Computed values

Compound  System  Functional  Remark  Result
amorphous In-Zn oxide (In:Zn = 1:1)  Zn atom (neighbours O at 1.82, 1.86 and 2.00 Å; nearest metal Zn at 2.81 Å; 2.62 Å from the defect) at an O vacancy (charge +2; the missing O was bonded to 1 In and 3 Zn; nearest metals In at 1.9 Å, Zn at 2.2 Å, Zn at 2.6 Å, Zn at 3.0 Å and Zn at 3.3 Å)  HSE06 ΔSCF on r2SCAN geometries  not checked against measurements; a learned potential made the glass; includes a lasting rearrangement of the glass; without the cell's charged background, about 0.2 eV higher per unit of positive charge  E_B(Zn 2p) − ⟨E_B(Zn 2p, defect-free film)⟩ 0.62 eV
amorphous Al2O3/amorphous InGaZn4O7 heterostructure  Zn atom (bonded to 1 N at 1.93 Å and 3 O at 1.95 to 2.17 Å; bonded to the added N; 2.9 Å into the amorphous InGaZn4O7 from the interface) at an O vacancy with added N (charge 0; spin moment 1 μB; 2.2 Å into the amorphous InGaZn4O7 from the interface) in a stack  HSE06 ΔSCF  atoms' shifts narrowly missed their lab check; one small model of the interface; the mean of any spin-split line  ΔE_B(Zn 2p) referenced to the average line position inside the a-InGaZn4O7 layer without the defect 0.16 eV
low-density a-InGaZnO4 model with ρ = 5.24 g·cm⁻³  Zn atom (with a share of the trapped electrons; neighbours O at 1.92 and 2.05 Å; H at 1.81 Å; nearest metal In at 2.54 Å; 1.25 Å from the defect) at an O vacancy with one H 2.5 Å away (charge -1; as H on metal; the missing O was bonded to 1 In and 2 Zn; the metals nearest to the vacant site are Zn at 1.2 Å, In at 1.9 Å, Zn at 2.8 Å, Ga at 3.1 Å and Ga at 3.4 Å)  LAK ΔSCF on r2SCAN geometries  not checked against measurements; a learned potential made the glass; metals trap two of the electrons, and in HSE06 such forms are almost never as stable as charge +1; without the cell's charged background, about 0.2 eV higher per unit of positive charge  E_B(Zn 2p) − ⟨E_B(Zn 2p, defect-free film)⟩ 0.19 eV
amorphous In-Ga-Zn-O (In:Ga:Zn = 2:1:3)  Zn atom (neighbours O at 1.91, 1.95, 2.12, 2.24 and 2.31 Å; nearest metal Zn at 2.67 Å; 3.49 Å from the defect) at an O vacancy (charge +2; the missing O was bonded to 3 In and 1 Zn; nearest metals In at 2.3 Å, In at 2.3 Å, In at 2.4 Å, Zn at 2.8 Å and Zn at 3.3 Å)  HSE06 ΔSCF on r2SCAN geometries  not checked against measurements; a learned potential made the glass; without the cell's charged background, about 0.2 eV higher per unit of positive charge  E_B(Zn 2p) − ⟨E_B(Zn 2p, defect-free film)⟩ 0.24 eV
amorphous Ga-Zn oxide (Ga:Zn = 1:1)  Zn atom (with a share of the trapped electrons; neighbours O at 1.91 and 1.97 Å; nearest metal Ga at 2.41 Å; 2.61 Å from the defect) at interstitial H (charge -1; as a hydroxyl; nearest metals Zn at 2.4 Å, Ga at 2.5 Å, Ga at 2.6 Å, Zn at 2.6 Å and Ga at 2.9 Å)  r2SCAN ΔSCF  not checked against measurements; a learned potential made the glass; metals trap two of the electrons; without the cell's charged background, about 0.2 eV higher per unit of positive charge  E_B(Zn 2p) − ⟨E_B(Zn 2p, defect-free film)⟩ 0.10 eV
amorphous Ga-Zn mixed oxide with a molar Ga-to-Zn ratio of 1:2  Zn atom (with a share of the trapped electrons; neighbours O at 1.88 and 2.01 Å; nearest metal Ga at 2.34 Å; 1.53 Å from the defect) at an O vacancy (charge 0; the missing O was bonded to 2 Ga and 1 Zn; nearest metals Zn at 1.5 Å, Ga at 1.9 Å, Ga at 2.4 Å, Ga at 2.9 Å and Zn at 3.2 Å)  r2SCAN ΔSCF  not checked against measurements; a learned potential made the glass; includes a lasting rearrangement of the glass  E_B(Zn 2p) − ⟨E_B(Zn 2p, defect-free film)⟩ 0.22 eV
amorphous Ga-Zn oxide (Ga:Zn = 1:5)  Zn atom (neighbours O at 1.97, 1.98 and 2.00 Å; H at 1.68 Å; nearest metal Ga at 3.12 Å; 1.68 Å from the defect) at an O vacancy holding one H (charge +1; as H on metal; the missing O was bonded to 1 Ga and 3 Zn; nearest metals Zn at 1.7 Å, Zn at 2.1 Å, Zn at 2.2 Å, Ga at 3.0 Å and Zn at 3.4 Å)  HSE06 ΔSCF on r2SCAN geometries  not checked against measurements; a learned potential made the glass; without the cell's charged background, about 0.2 eV higher per unit of positive charge  E_B(Zn 2p) − ⟨E_B(Zn 2p, defect-free film)⟩ 0.26 eV
amorphous In-Zn mixed oxide with a molar In-to-Zn ratio of 1:2  Zn atom (with a share of the trapped electrons; neighbours O at 1.87, 2.04 and 2.07 Å; nearest metal Zn at 2.41 Å; 1.91 Å from the defect) at an O vacancy with one H 2.9 Å away (charge -1; as H on metal; the missing O was bonded to 1 In and 3 Zn; the metals nearest to the vacant site are Zn at 1.5 Å, Zn at 1.6 Å, Zn at 1.9 Å, In at 2.7 Å and In at 2.9 Å)  r2SCAN ΔSCF  not checked against measurements; a learned potential made the glass; metals trap two of the electrons, and in HSE06 such forms are almost never as stable as charge +1; without the cell's charged background, about 0.2 eV higher per unit of positive charge  E_B(Zn 2p) − ⟨E_B(Zn 2p, defect-free film)⟩ 0.18 eV